Calculated properties

amorphous oxide of In and Zn in the atomic ratio 2:1, O atom (bonded to 3 In; 2.51 Å from the defect) at an O vacancy (charge +2; the missing O was bonded to 4 In and 1 Zn; nearest metals In at 2.3 Å, In at 2.3 Å, Zn at 2.4 Å, In at 2.4 Å and In at 2.5 Å) by LAK on r2SCAN geometries (remark: such values missed their lab check; a learned potential made the glass) -> quadrupole coupling C_Q of ¹⁷O 4.71 MHz
amorphous InGaZnO4 (cooled at 3 K/ps), O atom (bonded to 1 In, 1 Ga and 2 Zn; 1.86 Å from the defect) at interstitial H (charge +1; as a hydroxyl; nearest metals In at 2.6 Å, In at 2.6 Å, In at 2.6 Å, Zn at 2.7 Å and Zn at 3.0 Å) by LAK on r2SCAN geometries (remark: such values missed their lab check; a learned potential made the glass) -> quadrupole coupling C_Q of ¹⁷O 2.14 MHz
amorphous oxide of In and Ga in the atomic ratio 1:2, O atom (bonded to 3 Ga at 1.87 Å), quenched sample no. 7, free of defects by HSE06 on r2SCAN geometries (remark: such values missed their lab check; a learned potential made the glass) -> quadrupole coupling C_Q of ¹⁷O 6.52 MHz
amorphous In-Ga oxide (In:Ga = 2:1), O atom (bonded to 3 In and 1 Ga; 3.70 Å from the defect) at an O vacancy (charge +2; the missing O was bonded to 4 In; nearest metals In at 2.2 Å, In at 2.3 Å, In at 2.3 Å, In at 2.5 Å and In at 3.6 Å) by LAK on r2SCAN geometries (remark: such values missed their lab check; a learned potential made the glass; the sign means little, as η is near 1) -> quadrupole coupling C_Q of ¹⁷O -1.06 MHz
amorphous Ga-Zn oxide (Ga:Zn = 5:1), O atom (bonded to 3 Ga; 3.23 Å from the defect) at an O vacancy (charge 0; the missing O was bonded to 3 Ga; nearest metals Ga at 1.5 Å, Ga at 1.5 Å, Ga at 2.0 Å, Ga at 3.2 Å and Zn at 3.3 Å) by HSE06 on r2SCAN geometries (remark: such values missed their lab check; a learned potential made the glass) -> quadrupole coupling C_Q of ¹⁷O 5.11 MHz
amorphous oxide of In and Zn in the atomic ratio 1:3, O atom (bonded to 3 In and 2 Zn; to 3 In and 1 Zn without the defect; 3.08 Å from the defect) at interstitial H (charge -1; as a hydroxyl; nearest metals In at 2.6 Å, Zn at 2.7 Å, In at 2.7 Å, Zn at 2.9 Å and Zn at 2.9 Å) by HSE06 on r2SCAN geometries (remark: such values missed their lab check; a learned potential made the glass; it may ionize in a larger cell; metals trap two of the electrons, and in HSE06 such forms are almost never as stable as charge +1; includes a lasting rearrangement of the glass; the sign means little, as η is near 1) -> quadrupole coupling C_Q of ¹⁷O 1.43 MHz
amorphous In-Ga-Zn oxide (In:Ga:Zn = 5:1:6), O atom (bonded to 2 In and 2 Zn; to 2 In and 1 Zn without the defect; 2.79 Å from the defect) at an O vacancy (charge 0; the missing O was bonded to 2 In and 2 Zn; nearest metals In at 1.7 Å, Zn at 1.7 Å, In at 2.4 Å, Zn at 2.7 Å and Zn at 3.1 Å) by DFT (r2SCAN) (remark: such values missed their lab check; a learned potential made the glass) -> quadrupole coupling C_Q of ¹⁷O 4.31 MHz, field-gradient asymmetry η 0.29
amorphous oxide of In and Ga in the atomic ratio 1:5, O atom (bonded to 1 In and 2 Ga at 1.81 to 2.08 Å), quenched sample no. 7, free of defects by DFT (r2SCAN) (remark: such values missed their lab check; a learned potential made the glass) -> quadrupole coupling C_Q of ¹⁷O 5.68 MHz, field-gradient asymmetry η 0.16
amorphous oxide of In and Zn in the atomic ratio 1:1, O atom (bonded to 1 In and 3 Zn; 3.41 Å from the defect) at an O vacancy holding one H (charge +1; as H on metal; the missing O was bonded to 1 In and 3 Zn; nearest metals Zn at 2.0 Å, In at 2.2 Å, Zn at 2.3 Å, In at 3.0 Å and Zn at 3.1 Å) by LAK on r2SCAN geometries (remark: such values missed their lab check; a learned potential made the glass; includes a lasting rearrangement of the glass) -> quadrupole coupling C_Q of ¹⁷O 1.80 MHz
amorphous oxide of In and Ga in the atomic ratio 1:1, O atom (bonded to 2 In and 2 Ga; 2.86 Å from the defect) at interstitial H (charge -1; as H on metal; nearest metals In at 1.8 Å, In at 2.1 Å, Ga at 2.7 Å, In at 3.2 Å and Ga at 3.4 Å) by DFT (r2SCAN) (remark: such values missed their lab check; a learned potential made the glass; usually not the lowest form at this charge; includes a lasting rearrangement of the glass; the sign means little, as η is near 1) -> quadrupole coupling C_Q of ¹⁷O 2.02 MHz, field-gradient asymmetry η 0.95
amorphous In-Zn oxide (In:Zn = 1:2), O atom (bonded to 2 In and 2 Zn; 2.88 Å from the defect) at interstitial H (charge -1; as H on metal; nearest metals Zn at 1.8 Å, In at 2.0 Å, Zn at 2.8 Å, Zn at 3.0 Å and In at 3.0 Å) by DFT (r2SCAN) (remark: such values missed their lab check; a learned potential made the glass; usually not the lowest form at this charge) -> quadrupole coupling C_Q of ¹⁷O 2.74 MHz, field-gradient asymmetry η 0.31
amorphous Ga-Zn oxide (Ga:Zn = 1:2), O atom (bonded to 2 Ga and 1 Zn at 1.87 to 2.11 Å), defect-free, quenched sample 4 by DFT (r2SCAN) (remark: such values missed their lab check; a learned potential made the glass) -> quadrupole coupling C_Q of ¹⁷O 4.91 MHz, field-gradient asymmetry η 0.59
amorphous 5:1:3 indium-gallium-zinc oxide, O atom (bonded to 4 In; 3.31 Å from the defect) at interstitial H (charge +1; as a hydroxyl; nearest metals In at 2.5 Å, In at 2.6 Å, Zn at 2.6 Å, In at 2.7 Å and Zn at 2.7 Å) by LAK on r2SCAN geometries (remark: such values missed their lab check; a learned potential made the glass) -> quadrupole coupling C_Q of ¹⁷O -1.48 MHz
amorphous 1:2:1 indium-gallium-zinc oxide, O atom (bonded to 1 In, 1 Ga and 2 Zn at 1.88 to 2.32 Å) (the lower in coupling of 2 such), quenched sample no. 5, free of defects by DFT (r2SCAN) (remark: such values missed their lab check; a learned potential made the glass) -> quadrupole coupling C_Q of ¹⁷O -2.75 MHz, field-gradient asymmetry η 0.75
amorphous 3:2:1 indium-gallium-zinc oxide, O atom (bonded to 2 In and 2 Ga; 3.05 Å from the defect) at an O vacancy (charge 0; the missing O was bonded to 1 In, 2 Ga and 1 Zn; nearest metals In at 1.6 Å, Ga at 1.6 Å, Ga at 2.7 Å, Zn at 3.1 Å and Ga at 3.2 Å) by HSE06 on r2SCAN geometries (remark: such values missed their lab check; a learned potential made the glass; the structure isn't a minimum in HSE06) -> quadrupole coupling C_Q of ¹⁷O 3.04 MHz
amorphous In-Ga-Zn oxide (In:Ga:Zn = 2:3:1), O atom (bonded to 1 In and 2 Ga; 3.00 Å from the defect) at an O vacancy holding one H (charge +1; as H on metal; the missing O was bonded to 1 In, 1 Ga and 1 Zn; nearest metals In at 1.7 Å, Zn at 2.1 Å, Ga at 2.4 Å, In at 3.2 Å and In at 3.4 Å) by DFT (r2SCAN) (remark: such values missed their lab check; a learned potential made the glass; includes a lasting rearrangement of the glass) -> quadrupole coupling C_Q of ¹⁷O 5.43 MHz, field-gradient asymmetry η 0.14